Computed values

According to r²SCAN+rVV10, a single W adatom on a MoTe2 monolayer (remark: this method missed its lab check on barriers; the adatom is metastable, as it's lower once it enters or rearranges the surface; it may sink or react before it hops) has a hopping barrier along the easiest diffusion direction of 0.400 eV.

At the r²SCAN level, Ti at the coincidence interface of Ru(0001) with Ti-terminated TiN(111) (1 solute per 1.01 nm², 16:13 surface unit cell match, twist angle 13.9°, TiN strain 0.3% and 0.3%) (remark: not checked against measurements; an idealized interface, with no sites tried inside the TiN) shows a segregation energy at the most stable site, relative to a substitutional site in bulk Ru (negative = favorable segregation) of -0.21 eV.

At the binary-encounter-Bethe (BEB) theory on Hartree-Fock orbitals with an ωB97M-V threshold level, gaseous EtSH (name: ethanethiol) (remark: not checked against measurements) shows a σ_ion (total, electron impact, 10 eV) of 0.148 Å², a σ_ion (total, electron impact, 12 eV) of 0.562 Å², a σ_ion (total, electron impact, 15 eV) of 1.51 Å², a σ_ion (total, electron impact, 20 eV) of 3.68 Å², a σ_ion (total, electron impact, 30 eV) of 6.73 Å² and a σ_ion (total, electron impact, 50 eV) of 9.15 Å².

According to rev-vdW-DF2, Ti(NEtMe)4 adsorbed on bare Cu(111) (coverage 0.67 × 10¹⁴ cm⁻², molecular state) (remark: the same calculation in r2SCAN+rVV10 missed its lab check) has an adsorption energy (negative if bound) of -1.10 eV.

At the TASK level, V_O–H complex near the a-HfO2/a-InGaZnO4 interface (1.1 angstroms inside the HfO2 (amorphous) from interface 1) (remark: one site in one model; a metastable level in HSE06; the passivant doesn't stay bonded at the defect; includes a wider rearrangement of the stack; its depth differs with its charge; the same calculation in HSE06 missed its lab check) shows a +2/+1 CTL referenced to the VBM of amorphous InGaZnO4 of 1.26 eV.

According to HSE, a Si atom (bonded to 3 Si at 2.28 to 2.40 Å; 0.0 Å from the defect's centre; 1.0 Å into the Si from the Si/SiO2 interface at the channel's lower face) at a Si dangling bond (backed by three Si) (charge +1; 1.0 Å into the Si from the Si/SiO2 interface at the channel's lower face) in a stack of Al-doped HfO2/SiO2 on Si(001) (remark: one small model of the interface) has a q_IAO(Si) in the ground state of 0.23 e.

At the PBEsol on r²SCAN+rVV10 geometries level, rock-salt MgO with 2 Ca for Mg in 16 formula units (one quasi-random cell, stress-free, space group Fmmm, pseudocubic axes a ≤ b ≤ c) (remark: not checked against measurements) shows an avg. O Born effective charge (BEC, aa component) of -2.03 e, a bb component of the Born effective charge tensor averaged over O sites of -2.03 e and an average Born effective charge of O along the c axis of -2.03 e.

At the LAK on r²SCAN geometries level, a Ga atom (bonded to 4 O; 2.54 Å from the defect) at an O vacancy (charge +2; the missing O was bonded to 1 In and 2 Ga; nearest metals Ga at 2.1 Å, Ga at 2.3 Å, Ga at 2.5 Å, In at 2.9 Å and Ga at 2.9 Å) in amorphous InGaZnO_x (In/Ga/Zn molar ratio 1/4/1) (remark: such values missed their lab check; a learned potential made the glass; the sign means little, as η is near 1) shows a ⁷¹Ga quadrupole coupling constant (C_Q) of -7.0 MHz.

According to RPBE//rev-vdW-DF2, the reaction CH2CHCHC* → CHCHCHC* + H* on Rh(111) has a barrier height from the adsorbed reactant to the transition state of 0.76 eV.

At the RPBE on rescaled rev-vdW-DF2 geometries level, a single W-for-Mo substitution 1.2 Å deep in the Si-terminated (10-11) slab of hexagonal MoSi2 (remark: the same calculation in rev-vdW-DF2 missed its lab check on pure metals) shows a reaction energy ΔE for host + W(s) → W-substituted host + Mo(s) of 0.48 eV and a segregation energy ΔE_seg referenced to a like site 4.6 Å beneath the surface (negative values favour this site) of -0.02 eV.

According to HSE06 on r²SCAN geometries, a Ga atom (neighbours O at 1.84, 1.89, 1.95, 2.01 and 2.02 Å; nearest metal Ga at 2.81 Å; 4.15 Å from the defect) at an O vacancy (charge +1; the missing O was bonded to 2 Ga and 2 Zn; nearest metals Ga at 1.8 Å, Zn at 2.0 Å, Zn at 2.2 Å, Ga at 2.3 Å and Ga at 3.2 Å) in a-GaZnO (Ga:Zn = 5:1) (remark: not checked against measurements; a learned potential made the glass; this method's Ga and In couplings were 30 to 70% too small in two measured radicals; the isotropic part lacks core polarization; this form is never the stable one in HSE06) has a Ga-69 isotropic HFCC of 90.0 MHz, a ⁶⁹Ga principal hyperfine coupling (smallest in magnitude) of 87.0 MHz, a principal ⁶⁹Ga HFCC (middle in magnitude) of 87.0 MHz and a principal ⁶⁹Ga HFCC (largest in magnitude) of 98.0 MHz.

According to harmonic transition-state theory on RPBE//rev-vdW-DF2, the reaction CNC(CH2)NC* → CH2CNC* + CN* on Ru(0001) precovered with 3.9 N per nm² (1.02 nm² cell) (remark: the layer rearranges into a higher form than its reference, and a lower one may exist; the search may have missed a lower arrangement of the layer) has a log10 of the forward rate constant in s⁻¹ at 200 °C of 2.8, a log10 of the forward rate constant in s⁻¹ at 300 °C of 4.7, a log10 of the forward rate constant in s⁻¹ at 400 °C of 6.1 and a 300 °C reverse rate constant per site at unit coverages, log10(k/s⁻¹) of 4.1.

At the LAK on r²SCAN geometries level, a Zn atom (bonded to 4 O at 1.97 to 2.04 Å) in low-density a-InGaZnO4 model with ρ = 4.75 g·cm⁻³ (pristine structure from quench run 4) (remark: such values missed their lab check; a learned potential made the glass) shows a ⁶⁷Zn NQCC (C_Q) of 11.9 MHz.

At the r²SCAN+rVV10 with HSE06 band edges level, Ti_{i} in AsIn4P3 (P-43m) (chemically ordered alloy) (remark: a lower state may be missing; a charge may not be stable; such peaks were too low in GaN) shows an emission peak energy for radiative electron capture in charge state +3 of 0.52 eV.

According to r²SCAN+rVV10//rev-vdW-DF2, the conversion of adsorbed Ti(NH2)Br3 to adsorbed Ti(HBr)(NH)Br2 on the N/Ti-terminated TiN(100) surface (remark: this method puts whole depositions too far uphill) has a Δ_rE for separately adsorbed species of 2.57 eV.

At the DD-PBE0 on HSE06 geometries level, C on Al's site next to interstitial O in α-Al2O3 (R-3c) (charge +2, spin 1/2, about C1 symmetry, nucleus: Al with 6 O at 1.82 to 2.00 Å, 1.92 Å from the atom with the most spin) (remark: the sign means little, as η is near 1) shows an aluminum-27 nuclear quadrupole coupling eQV_zz/h of -3.34 MHz.